r2SCAN+rVV10 gives 4-atom Au cluster on clean W₂N(001) in the tetragonal β-Mo₂N structure type (putative global minimum, unreacted with the surface) (remark: this method missed its lab check; the slab's magnetism may be an artefact; the surface is metastable, as it has a lower form) a binding energy per atom against isolated adatoms (positive if bound) of -0.04 eV, an energy to detach one atom as an isolated adatom of 0.33 eV, an energy per atom relative to the bulk metal of -0.36 eV, a binding energy per atom against free atoms (positive if bound) of 4.18 eV and an energy to split into adsorbed clusters of 2 and 2 atoms of 1.90 eV.

transition-state theory on ωB97M-V gives the gas-phase reaction Fe(acac)2 + H2O → Fe(OH)(acac) + Hacac (acac: acetylacetonato) (remark: not checked against measurements; the saddle lies below the separated products; the barrier from the reactants' complex may be much higher) a log10 of the rate per molecule in s⁻¹ under 100 Pa of the co-reactant (200 °C) of -0.7, a log10 of the rate per molecule in s⁻¹ under 100 Pa of the co-reactant (300 °C) of 1.2 and a log10 of the rate per molecule in s⁻¹ under 100 Pa of the co-reactant (400 °C) of 1.5.

rev-vdW-DF2//r2SCAN+rVV10 predicts that the reaction SiH3* → SiH2* + H* (decomposition of an adsorbed fragment; the group's H moves to a surface Si atom that is three or more bonds from its site, and its Si atom bonds to a surface Ge atom that is two bonds from its site) at the two atoms of one dimer (Si-SiH3 and Si-H) on otherwise clean Si(001)-2×1 with one Ge atom in the nearest top site of the same kind that isn't bonded to the site (2.36 nm² supercell) (remark: not checked against measurements) has a reaction energy of -0.05 eV and a reaction energy (to the product, at the best site found) of -0.77 eV.

ωB97M-V/SMD//B3LYP-D4 with no outer waters gives the [Pb(NH₃)₅]2+ cation in aqueous media (roughly square pyramidal, singlet) a HOMO energy of -9.327 eV, a LUMO energy (may be a diffuse state) of 0.597 eV, a continuum solvation energy of -787.0 kJ/mol and a dipole moment (about the center of mass) of 6.44 D.

PBEsol on HSE06 geometries gives a P_{O} center in zinc(II) oxide (ZnO) (charge 0, spin 1/2, about C1 symmetry, nucleus: O with 4 Zn at 1.97 to 1.99 Å, 3.29 Å from the atom with the most spin) an isotropic ¹⁷O hyperfine coupling a of -11.3 MHz, an axial ¹⁷O hyperfine coupling b (A∥ = a + 2b) of -6.83 MHz, a quadrupole coupling eQVzz/h of ¹⁷O of -0.56 MHz and a net spin on the atom (in its Voronoi cell) of 0.043 electrons.

r2SCAN meta-GGA predicts that a Cᵢ center in germanium (Ge) (at the measured lattice, charge +1, C2v symmetry, local vibrational mode: the highest of 2, mainly a stretch of Ge-C) has a share of the mode's kinetic energy (on the defect's C) of 0.90, a share of the mode's kinetic energy (on a Ge 1.85 Å from the defect's C) of 0.10 and an angle of the motion from a ⟨100⟩ direction (for the defect's C) of 0 degrees.

r2SCAN+rVV10 gives adsorbed SiCl₂ on bare Mo(110) (undissociated, 0.89 molecules/nm²) (remark: at best metastable, as a reacted form is lower in r2SCAN+rVV10) a deformation energy of the surface of 0.13 eV, a deformation energy of the adsorbate of 0.25 eV, an interaction energy of the deformed adsorbate and surface of -3.85 eV, a nonlocal dispersion term of the adsorption energy of -0.43 eV, a zero-point energy change on adsorption of 0.03 eV and a highest harmonic wavenumber of the adsorbate of 428 cm-1.

r2SCAN+rVV10 predicts that P_S point defect in suspended monolayer 1T-ZrS₂ (remark: one charge is never the lowest in HSE06 (negative U); such values missed their lab check) has a transition level above valence band (+1/0) of 0.60 eV, a transition level below conduction band (+1/0) of 0.93 eV, a transition level relative to the vacuum level (+1/0) of -6.20 eV, a transition level above valence band (0/-1) of 0.46 eV, a transition level below conduction band (0/-1) of 1.07 eV and a transition level relative to the vacuum level (0/-1) of -6.34 eV.

r2SCAN meta-GGA predicts that an In atom (neighbours O at 2.05, 2.08, 2.10, 2.18 and 2.63 Å; nearest metal Zn at 2.89 Å; 2.15 Å from the defect) at an O vacancy (charge +1; the missing O was bonded to 2 In and 1 Zn; nearest metals Zn at 1.7 Å, In at 2.1 Å, In at 2.1 Å, Zn at 2.9 Å and Zn at 3.2 Å) in amorphous oxide of In and Zn in the atomic ratio 1:2 (remark: not checked against measurements; a learned potential made the glass; this method's Ga and In couplings were 30 to 70% too small in two measured radicals; the isotropic part lacks core polarization; this form is never the stable one in HSE06) has an isotropic ¹¹⁵In hyperfine coupling of 81.0 MHz, a principal ¹¹⁵In hyperfine value (smallest in size) of 59.0 MHz, a principal ¹¹⁵In hyperfine value (middle in size) of 67.0 MHz and a principal ¹¹⁵In hyperfine value (largest in size) of 116 MHz.

PBEsol at r2SCAN's lattice gives the Fᵢ-Se_{Si} associate in silicon (Si) (charge +1, C1 symmetry, local vibrational mode: the only one, mainly a stretch of Si-F) a harmonic wavenumber (64-site cell, one k-point) of 777 cm-1.

r2SCAN+rVV10 gives one Hf atom on free-standing monolayer h-BN with a single B vacancy (where it lands) (remark: this method missed its lab check) a distance from the sheet's mid-plane of 1.39 Å.

optB88-vdW//rev-vdW-DF2 predicts that the reaction AlHF2* → AlHF* + F* on Ru(0001) (remark: this method puts whole depositions too far uphill) has a reaction energy (each species adsorbed separately) of 0.90 eV.

r2SCAN meta-GGA gives an O atom (bonded to 2 In and 1 Ga; 2.86 Å from the defect) at an O vacancy holding two H (charge 0; as two H on metals; the missing O was bonded to 2 In and 1 Ga; nearest metals In at 2.0 Å, Ga at 2.0 Å, In at 2.9 Å, Ga at 3.6 Å and Ga at 3.9 Å) in amorphous InGaZnO4 (remark: not checked against measurements; a learned potential made the glass; includes a lasting rearrangement of the glass; with the core hole its sign may differ) an initial-state O 1s binding-energy shift (relative to its element's mean in the defect-free film) of -0.14 eV and an initial-state O 1s binding-energy shift (relative to the same atom without the defect) of -0.25 eV.

LAK on r2SCAN geometries predicts that an O atom (neighbours Ga at 1.80 Å (which has 4 O), Zn at 1.86 Å (3 O), Zn at 1.91 Å (4 O); 2.9 Å from the defect) at interstitial H (charge 0; as H on metal; nearest metals Zn at 1.7 Å, Zn at 2.8 Å, Ga at 3.2 Å, Ga at 3.3 Å and Ga at 3.4 Å) in amorphous Ga-Zn oxide (Ga:Zn = 2:1) (remark: a learned potential made the glass; this form is never the stable one in HSE06) has a net s spin on the atom (in its PAW sphere) of 0.001 electrons and a net p spin on the atom (in its PAW sphere) of 0.047 electrons.

scalar-relativistic r2SCAN gives an isolated pair of neutral Al and Cr atoms (lowest electronic state found, classical scattering by the repulsive part of the potential, Cr striking Al at rest, by laboratory energy) (remark: not checked against measurements) a nuclear stopping cross section (at 293 eV) of 400 eV Å², a nuclear stopping cross section (at 878 eV) of 688 eV Å², a nuclear stopping cross section (at 2927 eV) of 1030 eV Å² and a nuclear stopping cross section (at 8781 eV) of 1400 eV Å².

PBEsol on rescaled r2SCAN geometries gives a freestanding 1.1 nm thick membrane with (111) surface orientation, made of rhodium metal (Rh) in Fm-3m, #225 (5-atomic-layer slab, ordered F adsorption on the top side at a coverage of 8 × 10¹⁴ atoms/cm², conduction along [10-1] at 300 K) (remark: not checked against measurements) a ballistic conductance per width (Fermi level shifted by -0.2 eV) of 23.4 G₀/nm, a ballistic conductance per width (Fermi level shifted by -0.1 eV) of 23.3 G₀/nm, a ballistic conductance per width (Fermi level shifted by +0.1 eV) of 20.9 G₀/nm and a ballistic conductance per width (Fermi level shifted by +0.2 eV) of 21.3 G₀/nm.